Simulation summary

1. BaMnFeP2 (space group I-4m2): r²SCAN log moment slope with log volume 0.74, hydrostatic bulk modulus 57.3 GPa